Relaxed structures from a DFT study of a regular Hf atom (as a self-trapping site) near the interface of HfO2/SiO2 on Si0.75Ge0.25(001) strained to Si

They can include metastable forms and reference structures, such as a clean host or a free molecule. Learned potentials proposed many of the starting structures, and made any amorphous part.

A periodic cell (Ge22H4Hf33O130Si100, charge -1, net moment 1 μB), relaxed in r2SCAN:
289
Lattice="10.8885 0 0 0 10.8885 0 1.0626 -0.3853 38.1647" pbc="T T T"
O 2.851 2.76 0.106
O 8.317 8.133 0.143
Si 4.057 3.858 0.228
Si 9.485 9.266 0.195
Si 1.6 1.744 0.336
Si 2.006 7.052 0.285
Si 4.079 9.386 0.282
Si 7.21 6.976 0.4
Si 7.51 1.796 0.483
Si 9.151 3.565 0.488
Ge 2.834 0.051 1.545
Si 0.252 8.131 1.494
Si 8.524 0.046 1.633
Si 5.687 2.768 1.61
Si 3.076 5.503 1.637
Ge 5.595 8.175 1.631
Ge 8.308 5.383 1.733
Ge 0.072 2.748 1.772
Si 4.303 1.369 2.938
Ge 1.565 4.207 2.996
Si 9.816 6.783 2.958
Si 1.526 9.512 2.968
Ge 7.028 9.609 2.967
Si 6.923 4.084 3.136
Si 4.341 6.8 3.11
Si 9.771 1.285 3.177
Ge 8.409 8.152 4.344
Si 5.62 0.034 4.372
Ge 2.938 2.729 4.355
Si 8.351 2.705 4.429
Si 0.207 5.5 4.433
Si 2.917 8.192 4.37
Si 5.655 5.465 4.513
Si 0.264 10.833 4.468
Si 1.595 1.359 5.8
Si 6.981 1.358 5.754
Si 4.263 4.096 5.784
Si 9.741 4.087 5.778
Si 1.572 6.844 5.755
Si 7.048 6.822 5.82
Si 4.292 9.54 5.766
Si 9.747 9.509 5.773
Ge 8.361 -0.009 7.136
Ge 5.616 2.708 7.143
Si 2.972 0.033 7.162
Si 0.215 2.722 7.157
Ge 2.91 5.471 7.161
Si 8.415 5.463 7.168
Ge 11.074 8.137 7.169
Si 5.663 8.184 7.163
Si 9.742 1.359 8.524
Si 1.548 4.093 8.548
Ge 7.004 4.11 8.538
Si 4.322 6.808 8.543
Ge 1.575 9.556 8.538
Si 4.298 1.361 8.584
Si 9.728 6.786 8.597
Si 7.014 9.523 8.562
Si 5.694 0.016 9.931
Si 11.042 -0.012 9.907
Ge 8.361 2.687 9.946
Si 2.954 2.781 9.9
Si 11.097 5.433 9.949
Si 5.637 5.456 9.943
Si 8.364 8.166 9.944
Ge 2.967 8.163 9.952
Si 1.558 1.381 11.128
Si 9.701 4.098 11.286
Si 1.567 6.791 11.322
Si 6.99 6.81 11.293
Si 4.378 9.548 11.285
Si 9.701 9.527 11.348
Si 7.003 1.331 11.394
Si 4.316 4.101 11.358
Ge 2.962 0.091 12.505
Ge 11.059 2.641 12.54
Ge 8.329 5.447 12.706
Si 2.98 5.52 12.702
Ge 5.684 8.174 12.747
Si 11.1 8.16 12.678
Si 8.338 -0.043 12.79
Si 5.666 2.718 12.767
Ge 1.566 4.054 13.877
Si 1.651 9.576 13.868
Si 4.289 1.314 14.075
Si 9.77 1.297 14.055
Si 9.748 6.826 14.074
Si 6.981 4.076 14.189
Si 4.238 6.897 14.188
Ge 7.039 9.506 14.345
Si 2.639 2.485 15.229
Si 10.923 5.188 15.232
Si 0.543 0.152 15.289
Si 8.717 2.927 15.336
Si 3.264 8.76 15.354
Si 5.062 10.404 15.4
Si 5.83 5.745 15.467
Si 8.259 7.815 15.619
O 1.565 1.354 15.722
O 9.825 4.069 15.783
O 7.068 6.733 15.87
H 0.818 5.797 16.324
O 3.057 3.286 16.571
O 8.218 2.126 16.669
O 11.18 10.219 16.686
H 5.304 -0.051 16.805
O 2.481 8.652 16.817
O 5.095 5.438 16.887
O 8.913 8.062 17.099
Si 1.271 9.35 17.677
O 6.47 3.528 17.891
Si 7.849 2.705 18.148
Si 2.582 3.358 18.123
O 10.044 5.883 18.106
O 1.064 3.967 18.22
Si 5.322 4.613 18.26
Si 9.798 7.467 18.34
O 11.233 8.213 18.346
O 9.21 3.474 18.621
O 2.638 1.878 18.732
O 3.836 4.176 18.778
Si 10.495 4.478 18.802
O 1.926 10.261 18.831
O 7.403 1.569 19.17
O 6 5.452 19.455
Si 2.002 0.753 19.691
O 9.025 7.689 19.758
O 11.379 1.262 20.023
O 6.595 10.179 20.226
O 10.71 4.733 20.366
Si 7.47 0.616 20.478
O 9.063 0.297 20.635
O 2.828 0.582 21.047
Si 6.385 5.102 20.993
Si 10.348 1.039 21.231
O 7.838 4.472 21.264
Hf 5.955 8.648 21.298
Si 9.206 7.964 21.357
O 5.262 4.09 21.61
O 6.333 6.569 21.69
O 10.367 8.945 21.698
O 7.037 1.328 21.85
O 3.321 5.801 21.821
Hf 9.725 4.47 22.007
O 10.036 2.432 22.073
O 7.83 8.485 22.112
O 9.347 6.566 22.233
O 4.158 8.312 22.154
O 2.825 3.168 22.342
O 1.567 7.718 22.3
Si 3.882 4.376 22.377
O 10.987 0.276 22.507
Si 3.024 7.206 22.56
O 4.96 -0.196 22.812
Hf 3.196 1.015 22.949
O 11.3 4.821 23.313
Hf 0.664 9.239 23.282
Hf 7.572 6.661 23.481
O 2.5 9.987 23.536
Hf 6.446 0.934 23.693
O 1.571 1.813 23.928
O 4.867 2.169 23.867
O 3.808 4.647 24.024
O 6.468 5.02 23.988
Hf 10.425 1.548 24.128
O 8.857 4.878 24.11
O 8.399 2.028 24.194
O 3.335 7.206 24.221
O 5.891 7.601 24.25
Hf 4.478 9.236 24.21
Hf 1.844 3.809 24.336
O 11.448 7.825 24.812
Hf 10.432 6.027 24.9
O 8.728 7.456 24.95
O 6.272 10.146 24.947
O 10.602 10.602 24.902
Hf 7.506 3.622 25.168
Hf 5.039 5.94 25.151
O 3.734 0.407 25.268
O 10.973 3.104 25.436
O 1.374 5.495 25.641
O 6.561 1.666 25.744
Hf 4.528 2.253 25.954
O 2.689 3.042 26.096
O 5.598 4.051 26.122
Hf 2.161 7.338 26.141
O 3.707 8.805 26.135
O 6.7 6.281 26.516
O 3.759 6.047 26.682
O 8.59 9.758 26.694
O 9.765 5.987 26.774
Hf 6.807 -0.232 26.856
Hf 8.287 7.582 26.936
Hf 10.513 10.416 26.939
O 1.439 0.779 27.02
O 1.269 9.118 27.024
Hf 3.022 10.481 27.031
O 7.986 3.745 27.08
O 9.914 1.447 27.192
Hf 0.918 2.719 27.306
O 4.699 0.859 27.556
O 6.445 8.842 27.702
Hf 6.491 4.899 28.05
O 1.935 6.907 28.23
O 9.966 7.934 28.185
O 7.267 1.088 28.353
O 10.369 3.9 28.378
Hf 8.854 2.478 28.526
O 2.209 3.803 28.498
O 4.888 3.616 28.591
Hf 3.353 5.48 28.639
O 8.013 6.151 28.729
Hf 9.94 5.847 28.901
O 5.208 6.375 29.019
O 2.777 9.698 29.011
O 10.612 10.326 29.04
Hf 0.831 8.505 29.122
Hf 5.589 1.827 29.361
O 0.919 1.86 29.531
Hf 5.743 8.329 29.527
O 7.274 3.435 29.569
O 5.394 10.478 29.871
O 3.712 1.489 30.075
O 11.06 6.932 30.279
O 9.262 1.864 30.437
Hf 2.358 2.964 30.354
O 2.916 5.111 30.548
O 7.363 8.211 30.51
Hf 10.889 0.484 30.736
Hf 3.57 10.342 30.674
O 9.52 4.646 30.914
O 4.381 8.447 31.047
O 0.94 9.352 31.041
O 5.842 2.478 31.412
Hf 7.915 3.22 31.539
O 1.938 0.839 31.783
O 1.052 3.686 31.811
Si 10.567 4.49 32.119
Si 7.699 8.401 32.076
O 3.494 3.369 32.241
O 7.069 4.909 32.234
O 9.161 7.844 32.349
Hf 11.155 7.856 32.273
O 9.877 0.073 32.441
O 2.378 7.202 32.425
O 7.449 9.945 32.471
Hf 2.501 5.173 32.602
Si 4.823 2.587 32.678
O 7.809 1.699 32.807
O 11.219 5.804 32.787
O 6.497 7.579 32.901
O 3.215 9.824 32.877
Si 8.404 0.232 33.076
O 4.251 1.116 33.088
O 4.721 5.931 33.1
Hf 4.05 7.938 33.097
Si 2.745 0.46 33.16
O 9.768 3.565 33.231
Si 6.369 5.928 33.235
O 5.433 3.312 34.014
O 11.194 8.702 34.084
O 1.92 0.761 34.484
O 2.433 5.17 34.577
O 8.258 0.043 34.706
O 7.181 5.831 34.655
Si 9.978 3.417 34.881
O 3.418 7.59 34.976
O 11.504 2.871 35.238
O 8.792 2.487 35.436
O 9.631 4.893 35.434
O 9.259 7.451 35.406
O 3.483 2.53 35.511
Si 5.11 2.784 35.531
Si 10.761 8.117 35.509
Si 1.952 1.947 35.593
Si 8.484 6.044 35.608
Si 2.441 6.427 35.585
Si 7.802 1.22 35.708
O 6.191 1.553 35.677
O 11.824 6.96 35.892
O 5.446 3.775 36.792
O 10.814 9.193 36.767
O 1.856 1.255 37.062
O 2.851 5.849 37.062
O 7.866 5.972 37.114
O 8.119 0.748 37.217
H 5.797 9.577 37.244
H 10.725 3.626 37.345
O 4.026 7.905 37.977

A periodic cell (Ge22H4Hf33O130Si100, charge -2), relaxed in r2SCAN:
289
Lattice="10.8885 0 0 0 10.8885 0 1.0626 -0.3853 38.1647" pbc="T T T"
O 2.84 2.771 0.073
O 8.31 8.136 0.122
Si 4.045 3.869 0.241
Si 9.472 9.274 0.221
Si 1.595 1.753 0.346
Si 1.998 7.067 0.315
Si 4.071 9.393 0.307
Si 7.203 6.986 0.423
Si 7.498 1.806 0.514
Si 9.136 3.568 0.515
Si 0.241 8.142 1.515
Ge 2.825 0.061 1.56
Si 5.671 2.781 1.622
Si 8.513 0.055 1.651
Si 3.068 5.514 1.653
Ge 5.589 8.184 1.653
Ge 0.068 2.755 1.783
Ge 8.297 5.393 1.752
Si 4.294 1.38 2.956
Ge 1.558 4.216 3.018
Si 9.808 6.79 2.978
Si 1.517 9.523 2.988
Ge 7.022 9.618 2.995
Si 4.334 6.808 3.131
Si 9.768 1.29 3.193
Si 6.908 4.093 3.154
Si 5.609 0.048 4.386
Ge 2.932 2.734 4.372
Si 8.345 2.712 4.428
Si 0.197 5.512 4.447
Si 2.911 8.202 4.378
Ge 8.405 8.155 4.364
Si 5.645 5.478 4.525
Si 0.26 10.842 4.478
Si 1.585 1.364 5.817
Si 6.974 1.372 5.764
Si 4.259 4.107 5.798
Si 9.729 4.097 5.788
Si 7.037 6.828 5.838
Si 1.564 6.858 5.767
Si 9.746 9.519 5.787
Si 4.282 9.553 5.78
Ge 8.356 0.004 7.135
Ge 5.609 2.719 7.149
Si 2.966 0.047 7.169
Si 0.204 2.731 7.155
Ge 2.904 5.483 7.162
Si 8.409 5.475 7.171
Ge 11.068 8.149 7.178
Si 5.652 8.194 7.163
Si 9.737 1.367 8.524
Si 1.537 4.105 8.547
Ge 6.998 4.125 8.545
Si 4.318 6.816 8.545
Si 4.293 1.369 8.592
Si 9.724 6.795 8.603
Si 7.004 9.536 8.559
Ge 1.571 9.57 8.55
Si 5.688 0.025 9.924
Si 11.031 0.006 9.903
Ge 8.359 2.693 9.941
Si 2.948 2.795 9.891
Si 11.092 5.445 9.941
Si 5.628 5.472 9.938
Si 8.362 8.184 9.932
Ge 2.967 8.167 9.951
Si 1.551 1.396 11.124
Si 9.702 4.11 11.279
Si 1.56 6.799 11.323
Si 6.985 6.829 11.28
Si 9.694 9.547 11.345
Si 4.378 9.555 11.285
Si 7.001 1.334 11.391
Si 4.31 4.114 11.352
Ge 2.958 0.102 12.49
Ge 11.054 2.653 12.534
Si 5.658 2.726 12.744
Si 2.978 5.53 12.693
Ge 8.333 5.47 12.675
Ge 5.681 8.183 12.741
Si 11.092 8.178 12.665
Si 8.338 -0.028 12.786
Ge 1.563 4.065 13.875
Si 1.643 9.592 13.863
Si 4.285 1.325 14.061
Si 9.769 1.312 14.058
Si 6.983 4.097 14.145
Si 9.743 6.84 14.063
Si 4.235 6.906 14.182
Ge 7.038 9.516 14.341
Si 2.64 2.493 15.216
Si 10.914 5.203 15.214
Si 0.546 0.171 15.287
Si 8.709 2.966 15.303
Si 3.257 8.769 15.337
Si 5.841 5.749 15.433
Si 5.051 10.412 15.378
Si 8.255 7.822 15.611
O 1.568 1.37 15.741
O 9.815 4.095 15.801
O 7.062 6.742 15.888
H 0.788 5.813 16.326
O 8.166 2.196 16.648
O 3.069 3.284 16.575
O 11.188 10.245 16.705
H 5.292 -0.046 16.787
O 2.476 8.648 16.819
O 5.13 5.386 16.864
O 8.902 8.055 17.117
Si 1.277 9.36 17.671
Si 2.597 3.361 18.116
O 6.471 3.525 18.077
Si 7.862 2.697 18.151
O 1.071 3.954 18.238
O 10.043 5.894 18.169
Si 5.315 4.638 18.271
Si 9.792 7.485 18.352
O 11.221 8.243 18.375
O 9.227 3.449 18.652
O 2.691 1.888 18.753
O 3.825 4.209 18.788
Si 10.505 4.469 18.807
O 1.958 10.254 18.843
O 7.469 1.468 19.104
O 5.942 5.563 19.45
Si 2.074 0.742 19.694
O 9.011 7.721 19.788
O 0.572 1.266 20.06
O 6.674 10.046 20.128
Si 7.541 0.52 20.397
O 10.723 4.707 20.383
O 9.138 0.229 20.586
O 2.931 0.559 21.046
Si 6.382 5.167 20.962
Si 10.388 1.013 21.216
O 7.826 4.508 21.233
Si 9.197 7.968 21.383
Hf 5.996 8.777 21.459
O 5.278 4.137 21.595
O 6.38 6.635 21.672
O 10.367 8.928 21.749
O 7.091 1.187 21.789
O 3.248 5.732 21.841
Hf 9.713 4.442 21.991
O 4.14 8.206 22.018
O 10.022 2.396 22.057
O 9.318 6.557 22.237
O 7.856 8.546 22.206
O 2.845 3.124 22.332
O 1.545 7.672 22.315
Si 3.889 4.34 22.364
O 11.027 0.257 22.502
Si 3.012 7.167 22.532
O 5.422 10.236 22.724
Hf 3.151 1.024 22.97
O 11.282 4.791 23.309
Hf 0.691 9.216 23.286
O 2.581 9.934 23.439
Hf 7.574 6.621 23.493
Hf 6.599 0.826 23.685
O 4.937 1.943 23.707
O 1.569 1.796 23.896
O 3.844 4.567 24.025
O 6.457 4.995 23.985
Hf 10.424 1.522 24.122
O 8.847 4.852 24.113
O 8.404 1.975 24.159
O 3.345 7.191 24.205
O 5.875 7.601 24.196
Hf 1.84 3.802 24.343
Hf 4.433 9.189 24.288
O 11.453 7.814 24.82
Hf 10.422 6.016 24.893
O 8.722 7.444 24.943
O 10.632 10.585 24.901
O 6.199 10.134 25.058
O 3.702 0.331 25.19
Hf 7.481 3.588 25.173
Hf 5.03 5.917 25.151
O 10.981 3.061 25.423
O 1.371 5.471 25.625
O 6.571 1.665 25.697
Hf 4.51 2.195 25.829
O 2.683 3.011 26.088
O 5.576 4.014 26.113
Hf 2.142 7.31 26.177
O 3.704 8.757 26.189
O 6.687 6.277 26.482
O 3.747 6.019 26.675
O 8.579 9.773 26.682
O 9.786 5.994 26.769
Hf 6.764 -0.245 26.922
Hf 8.284 7.597 26.938
O 1.44 0.768 27.022
O 1.266 9.112 27.029
Hf 10.499 10.407 26.953
Hf 3.02 10.476 27.049
O 7.986 3.755 27.062
O 9.912 1.445 27.197
Hf 0.926 2.706 27.321
O 4.708 0.89 27.499
O 6.504 8.794 27.725
Hf 6.495 4.916 28.047
O 1.924 6.895 28.234
O 9.963 7.953 28.172
O 7.261 1.131 28.353
O 10.373 3.911 28.365
Hf 8.859 2.491 28.53
O 2.215 3.796 28.494
O 4.873 3.716 28.66
Hf 3.376 5.464 28.662
O 8.014 6.171 28.706
Hf 9.945 5.855 28.9
O 5.214 6.4 29.01
O 2.752 9.716 29.025
O 10.605 10.331 29.042
Hf 0.824 8.51 29.136
Hf 5.575 1.886 29.327
O 0.909 1.866 29.518
Hf 5.759 8.328 29.547
O 7.282 3.469 29.554
O 5.396 10.479 29.808
O 3.712 1.503 30.04
O 11.046 6.94 30.275
O 9.261 1.878 30.431
Hf 2.346 2.969 30.361
O 2.883 5.121 30.55
O 7.372 8.202 30.536
Hf 10.885 0.489 30.745
Hf 3.594 10.359 30.67
O 9.523 4.658 30.903
O 4.392 8.47 31.052
O 0.907 9.358 31.052
O 5.836 2.504 31.388
Hf 7.908 3.238 31.543
O 1.939 0.853 31.76
O 1.042 3.68 31.819
Si 10.56 4.494 32.12
Si 7.698 8.403 32.103
O 3.492 3.378 32.23
O 7.061 4.927 32.23
Hf 11.151 7.866 32.304
O 9.867 0.096 32.441
O 2.377 7.209 32.424
O 9.159 7.842 32.37
O 7.449 9.951 32.476
Hf 2.496 5.179 32.622
Si 4.825 2.599 32.669
O 7.789 1.705 32.786
O 11.22 5.807 32.781
O 6.489 7.589 32.921
O 3.201 9.834 32.861
O 4.254 1.114 33.037
Si 8.393 0.248 33.085
Si 2.74 0.474 33.147
O 4.714 5.941 33.099
Hf 4.04 7.948 33.119
O 9.745 3.58 33.224
Si 6.363 5.933 33.25
O 5.43 3.315 34.005
O 11.179 8.719 34.095
O 1.916 0.78 34.464
O 2.432 5.188 34.583
O 8.248 0.063 34.708
O 7.175 5.831 34.662
Si 9.967 3.429 34.887
O 3.404 7.601 34.976
O 11.496 2.879 35.215
O 8.773 2.5 35.419
O 9.625 4.909 35.424
O 9.245 7.463 35.397
O 3.475 2.54 35.477
Si 5.103 2.796 35.538
Si 10.743 8.133 35.53
Si 1.946 1.956 35.595
Si 8.475 6.055 35.628
Si 2.429 6.439 35.609
Si 7.792 1.233 35.728
O 6.179 1.56 35.664
O 11.806 6.964 35.872
O 5.437 3.788 36.788
O 10.809 9.202 36.779
O 1.855 1.262 37.052
O 2.835 5.869 37.076
O 7.86 5.98 37.125
O 8.112 0.767 37.227
H 5.787 9.578 37.262
H 10.689 3.614 37.355
O 4.019 7.912 37.979

A periodic cell (Ge22H4Hf33O130Si100, charge -1, net moment 1 μB), relaxed in r2SCAN:
289
Lattice="10.8885 0 0 0 10.8885 0 1.0626 -0.3853 38.1647" pbc="T T T"
O 2.865 2.759 0.104
O 8.336 8.126 0.148
Si 4.067 3.862 0.224
Si 9.496 9.267 0.197
Si 1.614 1.744 0.338
Si 2.019 7.054 0.289
Si 4.099 9.382 0.275
Si 7.223 6.976 0.407
Si 7.522 1.797 0.485
Si 9.169 3.565 0.486
Ge 2.857 0.05 1.536
Si 0.271 8.139 1.494
Si 8.543 0.05 1.632
Si 5.704 2.777 1.607
Si 3.095 5.506 1.637
Ge 5.614 8.181 1.634
Ge 8.33 5.383 1.731
Ge 0.091 2.752 1.773
Si 4.327 1.37 2.929
Ge 1.589 4.208 2.994
Si 9.841 6.784 2.952
Si 1.552 9.515 2.964
Ge 7.052 9.611 2.966
Si 6.947 4.086 3.134
Si 4.364 6.801 3.107
Si 9.795 1.286 3.175
Ge 2.967 2.731 4.348
Ge 8.438 8.154 4.337
Si 5.648 0.039 4.365
Si 8.378 2.708 4.424
Si 0.235 5.505 4.426
Si 2.945 8.195 4.364
Si 5.684 5.47 4.509
Si 0.294 10.837 4.463
Si 7.011 1.36 5.748
Si 1.603 6.846 5.746
Si 1.628 1.361 5.792
Si 4.295 4.098 5.776
Si 9.773 4.089 5.769
Si 7.081 6.825 5.813
Si 4.325 9.543 5.758
Si 9.78 9.509 5.764
Ge 8.397 -0.006 7.123
Si 0.251 2.726 7.146
Ge 5.65 2.712 7.135
Si 3.009 0.038 7.153
Ge 2.945 5.475 7.15
Si 8.451 5.466 7.158
Ge 0.222 8.139 7.16
Si 5.7 8.191 7.152
Si 9.782 1.357 8.508
Si 1.586 4.096 8.537
Ge 7.045 4.11 8.525
Si 4.363 6.812 8.527
Ge 1.618 9.556 8.524
Si 4.335 1.364 8.577
Si 9.769 6.787 8.587
Si 7.055 9.527 8.551
Si 5.739 0.024 9.919
Si 11.089 -0.009 9.889
Ge 8.406 2.687 9.928
Si 2.992 2.788 9.892
Si 11.139 5.434 9.939
Si 5.68 5.461 9.924
Ge 3.014 8.168 9.937
Si 8.41 8.171 9.929
Si 1.597 1.384 11.117
Si 4.363 4.109 11.341
Si 9.747 4.09 11.271
Si 1.618 6.793 11.304
Si 7.038 6.811 11.27
Si 9.756 9.529 11.33
Si 4.426 9.554 11.27
Si 7.052 1.337 11.382
Ge 3.014 0.104 12.488
Ge 11.098 2.635 12.537
Si 5.717 2.733 12.749
Ge 8.374 5.441 12.678
Si 3.031 5.527 12.687
Ge 5.742 8.179 12.722
Si 11.158 8.163 12.658
Si 8.399 -0.036 12.767
Ge 1.624 4.046 13.853
Si 1.708 9.583 13.85
Si 9.811 6.802 14.032
Si 4.348 1.331 14.055
Si 9.808 1.297 14.065
Si 7.028 4.089 14.178
Si 4.297 6.908 14.164
Ge 7.118 9.501 14.309
Si 2.698 2.494 15.224
Si 10.983 5.171 15.209
Si 0.603 0.156 15.275
Si 8.749 2.934 15.344
Si 3.365 8.801 15.309
Si 5.159 10.425 15.352
Si 5.88 5.764 15.457
Si 8.338 7.795 15.567
O 1.623 1.36 15.705
O 9.887 4.053 15.764
O 7.123 6.747 15.861
H 0.911 5.782 16.277
O 3.098 3.298 16.57
O 8.208 2.185 16.69
O 11.261 10.218 16.672
H 5.386 -0.045 16.765
O 2.655 8.765 16.806
O 5.123 5.479 16.873
O 9.062 8.02 17.015
Si 1.381 9.361 17.64
O 6.607 3.722 17.98
O 10.155 5.793 17.994
Si 2.669 3.34 18.135
Si 7.894 2.76 18.186
Si 9.981 7.388 18.212
O 0.538 8.105 18.187
O 1.155 3.933 18.305
Si 5.37 4.721 18.283
O 2.754 1.844 18.712
O 9.313 3.409 18.665
O 3.915 4.173 18.778
Si 10.57 4.453 18.828
O 1.917 10.259 18.864
O 7.332 1.628 19.168
O 5.919 5.661 19.475
O 9.303 7.6 19.648
Si 2.066 0.766 19.693
O 0.592 1.367 20.038
O 6.676 10.159 20.174
Si 7.511 0.636 20.436
O 10.685 4.816 20.383
O 9.126 0.415 20.488
O 2.903 0.566 21.04
Si 6.361 5.261 20.996
Si 10.375 1.14 21.18
O 7.783 4.534 21.166
Si 9.016 7.987 21.197
Hf 6.061 8.853 21.53
O 5.238 4.247 21.611
O 6.355 6.727 21.722
O 3.175 5.822 21.818
O 7.083 1.23 21.865
O 10.045 8.983 21.859
O 10.012 2.509 22.044
Hf 9.635 4.572 22
O 9.077 6.658 22.213
O 1.512 7.834 22.187
O 4.174 8.267 22.191
O 2.828 3.167 22.299
Si 3.823 4.424 22.337
O 10.962 0.313 22.445
Si 2.942 7.255 22.532
O 5.069 10.509 22.775
O 7.371 8.869 22.9
Hf 3.173 0.996 22.953
Hf 11.443 9.248 23.249
O 11.251 4.894 23.298
O 2.442 9.995 23.5
Hf 7.452 6.84 23.617
Hf 6.502 0.815 23.724
O 4.882 2.038 23.816
O 1.548 1.833 23.862
O 3.763 4.641 23.995
O 6.44 5.079 24.018
Hf 10.385 1.568 24.076
O 8.832 4.858 24.129
O 8.365 2.014 24.181
O 3.177 7.223 24.212
Hf 1.789 3.831 24.296
Hf 4.341 9.208 24.282
O 5.703 7.587 24.438
O 11.378 7.813 24.775
Hf 10.356 6.009 24.949
O 10.555 10.633 24.877
O 8.701 7.453 25.062
O 6.1 10.136 25.085
O 3.635 0.371 25.245
Hf 7.456 3.624 25.159
Hf 4.947 5.877 25.19
O 10.944 3.099 25.396
O 6.545 1.64 25.738
O 1.309 5.471 25.664
Hf 4.492 2.201 25.898
O 2.663 3.032 26.045
O 5.535 4.001 26.119
Hf 2.062 7.334 26.142
O 3.597 8.792 26.194
O 6.655 6.244 26.558
O 3.669 6.045 26.7
O 8.539 9.77 26.719
O 9.744 5.981 26.844
Hf 6.744 -0.249 26.921
Hf 10.449 10.452 26.922
O 1.386 0.799 27.02
Hf 8.224 7.575 27.025
O 1.167 9.122 27.028
O 7.935 3.737 27.078
Hf 2.948 10.488 27.059
O 9.872 1.48 27.182
Hf 0.88 2.744 27.28
O 4.639 0.864 27.539
O 6.434 8.8 27.747
Hf 6.452 4.89 28.082
O 1.856 6.915 28.243
O 9.874 7.924 28.269
O 7.213 1.105 28.382
O 10.337 3.894 28.393
Hf 8.814 2.485 28.531
O 2.182 3.795 28.483
O 4.843 3.633 28.642
Hf 3.29 5.498 28.655
O 7.961 6.126 28.783
Hf 9.899 5.834 28.953
O 5.147 6.373 29.037
O 2.694 9.713 29.023
O 10.552 10.343 29.032
Hf 11.643 8.511 29.132
Hf 5.54 1.851 29.371
O 0.882 1.861 29.541
O 7.244 3.443 29.586
Hf 5.702 8.31 29.563
O 5.334 10.451 29.846
O 3.673 1.482 30.084
O 11.03 6.923 30.312
O 9.222 1.866 30.446
Hf 2.32 2.964 30.352
O 7.325 8.199 30.544
O 2.839 5.113 30.556
Hf 10.845 0.487 30.737
Hf 3.52 10.334 30.679
O 9.495 4.637 30.935
O 0.877 9.353 31.049
O 4.327 8.44 31.062
O 5.815 2.464 31.418
Hf 7.884 3.214 31.554
O 1.903 0.828 31.789
O 1.024 3.666 31.834
Si 10.543 4.475 32.141
Si 7.668 8.397 32.105
O 3.474 3.373 32.235
O 7.038 4.907 32.247
Hf 11.124 7.847 32.286
O 2.345 7.194 32.447
O 9.128 7.838 32.38
O 9.845 0.08 32.451
O 7.418 9.943 32.49
Hf 2.47 5.165 32.618
Si 4.793 2.581 32.682
O 7.773 1.697 32.827
O 11.191 5.79 32.807
O 6.462 7.578 32.929
O 3.18 9.819 32.889
Si 8.375 0.233 33.091
O 4.216 1.113 33.093
O 4.691 5.926 33.114
Hf 4.015 7.934 33.117
Si 2.71 0.456 33.167
O 9.738 3.554 33.249
Si 6.34 5.923 33.252
O 5.412 3.303 34.015
O 11.178 8.697 34.095
O 1.894 0.761 34.495
O 2.407 5.162 34.593
O 8.239 0.04 34.721
O 7.16 5.826 34.669
Si 9.957 3.413 34.897
O 3.389 7.586 34.993
O 11.485 2.868 35.251
O 9.613 4.891 35.446
O 9.24 7.451 35.416
O 3.466 2.531 35.516
O 8.772 2.485 35.458
Si 5.093 2.781 35.535
Si 10.744 8.114 35.519
Si 1.936 1.946 35.603
Si 8.466 6.043 35.617
Si 2.416 6.42 35.6
Si 7.784 1.216 35.723
O 6.172 1.549 35.69
O 11.799 6.952 35.909
O 5.441 3.782 36.785
O 10.808 9.198 36.769
O 1.854 1.254 37.072
O 2.838 5.846 37.075
O 7.857 5.974 37.128
O 8.106 0.742 37.231
H 5.817 9.567 37.235
H 10.745 3.632 37.346
O 4.05 7.896 37.972
